PBE0-D3(BJ)/SMD//B3LYP-D4 with no outer waters predicts that the aqueous half-reaction [Ru(OH)3(H2O)3] + H⁺ + e⁻ ⇌ [Ru(OH)2(H2O)4] (remark: the same calculation in ωB97M-V/SMD missed its lab check; the method's mean absolute error on like measurements is 0.38 V) has a standard redox potential (vs. SHE) of -0.49 V.

r2SCAN-D4/SMD//B3LYP-D4 with no outer waters and a literature proton hydration energy predicts that the aqueous half-reaction [Ru(C3H4N2)(H2O)5]³⁺ + e⁻ ⇌ [Ru(C3H4N2)(H2O)5]²⁺ (ligand, in any protonation state: pyrazole) (remark: the same calculation in ωB97M-V/SMD missed its lab check; the method's mean absolute error on like measurements is 0.26 V) has a standard redox potential (vs. SHE) of 0.47 V.

PBE0-D3(BJ)/SMD//B3LYP-D4 with 12 explicit outer waters gives the aqueous half-reaction [MoO3Cl]⁻ + H2O + e⁻ ⇌ [MoO2Cl(OH)2]²⁻ (remark: the method's mean absolute error on like measurements is 0.19 V) a standard redox potential (vs. SHE) of -0.41 V.

ωB97M-V/SMD//B3LYP-D4 with no outer waters and a literature proton hydration energy predicts that the aqueous half-reaction [Cu(C2H3O2)2(H2O)3] + e⁻ ⇌ [Cu(C2H3O2)2]⁻ + 3 H2O (ligand, in any protonation state: acetate) (remark: this method missed its lab check; the method's mean absolute error on like measurements is 0.49 V) has a standard redox potential (vs. SHE) of 0.45 V.

ωB97M-V/SMD//B3LYP-D4 with 12 explicit outer waters predicts that the aqueous half-reaction [Mn(NH3)2(H2O)4]³⁺ + e⁻ ⇌ [Mn(NH3)2(H2O)4]²⁺ (remark: the method's mean absolute error on like measurements is 0.19 V) has a standard redox potential (vs. SHE) of 1.36 V.

ωB97M-V/SMD//B3LYP-D4 with 12 explicit outer waters gives the aqueous half-reaction [AsO(OH)3] + 2 e⁻ ⇌ [AsO2(OH)]²⁻ + H2O (remark: the method's mean absolute error on like measurements is 0.19 V) a standard redox potential (vs. SHE) of -0.25 V.

r2SCAN-D4/SMD//B3LYP-D4 with 12 explicit outer waters gives the aqueous half-reaction [WO(OH)2(H2O)3]²⁺ + H⁺ + e⁻ ⇌ [WO(OH)(H2O)4]²⁺ (remark: the method's mean absolute error on like measurements is 0.30 V) a standard redox potential (vs. SHE) of -0.42 V.

r2SCAN-D4/SMD//B3LYP-D4 with no outer waters predicts that the aqueous half-reaction [RuO2F2(H2O)] + H2O + 2 H⁺ + 2 e⁻ ⇌ [RuF2(OH)2(H2O)2] (remark: the same calculation in ωB97M-V/SMD missed its lab check; the method's mean absolute error on like measurements is 0.26 V) has a standard redox potential (vs. SHE) of 0.96 V.

r2SCAN-D4/SMD//B3LYP-D4 with 12 explicit outer waters predicts that the half-reaction [Au(OH)$_{2}$(H$_{2}$O)$_{2}$]⁺(aq) + 2 e⁻ → [Au(OH)$_{2}$]⁻(aq) + 2 H$_{2}$O (remark: the method's mean absolute error on like measurements is 0.30 V) has a standard redox potential (vs. SHE) of 0.73 V.

ωB97M-V/C-PCM//B3LYP-D4 with no outer waters predicts that the aqueous half-reaction [RuO4(OH)]⁻ + H⁺ + e⁻ ⇌ [RuO4]⁻ + H2O (remark: the same calculation in ωB97M-V/SMD missed its lab check) has a standard redox potential (vs. SHE) of 2.80 V.

PBE0-D3(BJ)/SMD//B3LYP-D4 with no outer waters and a literature proton hydration energy gives the half-reaction [Ru(SO$_{4}$)(H$_{2}$O)$_{5}$]⁺(aq) + e⁻ → [Ru(SO$_{4}$)(H$_{2}$O)$_{5}$](aq) (ligand, in any protonation state: sulfate) (remark: the same calculation in ωB97M-V/SMD missed its lab check; the method's mean absolute error on like measurements is 0.38 V; a structure keeps a stray imaginary mode) a standard redox potential (vs. SHE) of 0.22 V.

LC-ωPBE-D3(BJ)/SMD//B3LYP-D4 with no outer waters and a literature proton hydration energy predicts that the aqueous half-reaction [Cu(C5H7NO4)(H2O)3] + e⁻ ⇌ [Cu(C5H7NO4)(H2O)]⁻ + 2 H2O (ligand, in any protonation state: L-glutamate) (remark: the same calculation in ωB97M-V/SMD missed its lab check; the method's mean absolute error on like measurements is 0.44 V) has a standard redox potential (vs. SHE) of 0.18 V.

PBE0-D3(BJ)/SMD//B3LYP-D4 with no outer waters predicts that the 2H⁺/2e⁻ reduction of [SbCl(OH)$_{5}$]⁻ to [SbCl(OH)$_{3}$]⁻ and 2 H$_{2}$O in water (remark: the same calculation in ωB97M-V/SMD missed its lab check; the method's mean absolute error on like measurements is 0.38 V) has a standard redox potential (vs. SHE) of 0.66 V.

PBE0-D3(BJ)/SMD//B3LYP-D4 with no outer waters predicts that the aqueous half-reaction [MoO2F4]²⁻ + H⁺ + e⁻ ⇌ [MoOF4(OH)]²⁻ (remark: the same calculation in ωB97M-V/SMD missed its lab check; the method's mean absolute error on like measurements is 0.38 V) has a standard redox potential (vs. SHE) of 0.20 V.

LC-ωPBE-D3(BJ)/SMD//B3LYP-D4 with no outer waters and a literature proton hydration energy gives the aqueous half-reaction [RuF2(OH)2(H2O)2] + e⁻ ⇌ [RuF2(OH)2(H2O)2]⁻ (remark: the same calculation in ωB97M-V/SMD missed its lab check; the method's mean absolute error on like measurements is 0.44 V) a standard redox potential (vs. SHE) of 0.05 V.

ωB97M-V/SMD//B3LYP-D4 with 12 explicit outer waters gives the aqueous half-reaction [CrOF4(OH)]⁻ + 3 H⁺ + 3 e⁻ ⇌ [CrF4(H2O)2]⁻ (remark: the method's mean absolute error on like measurements is 0.19 V; a relaxation didn't converge; a species often fell apart among outer waters) a standard redox potential (vs. SHE) of 2.55 V.

r2SCAN-D4/SMD//B3LYP-D4 with 12 explicit outer waters gives the aqueous half-reaction [Cu(C3H3NS)(H2O)5]²⁺ + e⁻ ⇌ [Cu(C3H3NS)(H2O)3]⁺ + 2 H2O (ligand, in any protonation state: thiazole) (remark: the method's mean absolute error on like measurements is 0.30 V) a standard redox potential (vs. SHE) of 0.26 V.

ωB97M-V/SMD//B3LYP-D4 with no outer waters predicts that the aqueous half-reaction [RuOF4(OH)]⁻ + 2 H⁺ + 2 e⁻ ⇌ [RuF4(OH)(H2O)]⁻ (remark: this method missed its lab check; the method's mean absolute error on like measurements is 0.49 V) has a standard redox potential (vs. SHE) of 1.77 V.

PBE0-D3(BJ)/SMD//B3LYP-D4 with no outer waters and a literature proton hydration energy gives the aqueous half-reaction [WO(OH)2(H2O)3]²⁺ + e⁻ ⇌ [WO(OH)2(H2O)3]⁺ (remark: the same calculation in ωB97M-V/SMD missed its lab check; the method's mean absolute error on like measurements is 0.38 V) a standard redox potential (vs. SHE) of 0.42 V.

ωB97M-V/SMD//B3LYP-D4 with no outer waters predicts that the aqueous half-reaction [Mn(OH)3(H2O)3] + H⁺ + e⁻ ⇌ [Mn(OH)2(H2O)3] + H2O (remark: this method missed its lab check; the method's mean absolute error on like measurements is 0.49 V) has a standard redox potential (vs. SHE) of 0.72 V.

PBE0-D3(BJ)/SMD//B3LYP-D4 with 12 explicit outer waters gives the aqueous half-reaction [TeO2(OH)4]²⁻ + 2 H⁺ + 2 e⁻ ⇌ [TeO2(OH)2]²⁻ + 2 H2O (remark: the method's mean absolute error on like measurements is 0.19 V) a standard redox potential (vs. SHE) of 0.96 V.

ωB97M-V/SMD//B3LYP-D4 with 12 explicit outer waters gives the half-reaction [Sb(OH)$_{4}$(H$_{2}$O)$_{2}$]⁺(aq) + 2 e⁻ → [Sb(OH)$_{4}$]⁻(aq) + 2 H$_{2}$O (remark: the method's mean absolute error on like measurements is 0.19 V) a standard redox potential (vs. SHE) of 0.20 V.

ωB97M-V/SMD//B3LYP-D4 with no outer waters and a literature proton hydration energy gives the aqueous half-reaction [Ir(NH3)5(H2O)]⁴⁺ + e⁻ ⇌ [Ir(NH3)5(H2O)]³⁺ (remark: this method missed its lab check; the method's mean absolute error on like measurements is 0.49 V) a standard redox potential (vs. SHE) of 3.11 V.

r2SCAN-D4/SMD//B3LYP-D4 with no outer waters and a literature proton hydration energy gives the aqueous half-reaction [Ce(HO2)(H2O)7]³⁺ + e⁻ ⇌ [Ce(HO2)(H2O)6]²⁺ + H2O (ligand, in any protonation state: peroxide) (remark: the same calculation in ωB97M-V/SMD missed its lab check; the method's mean absolute error on like measurements is 0.26 V; Ce's f orbital was held fixed, which can move it by several kJ/mol) a standard redox potential (vs. SHE) of 0.79 V.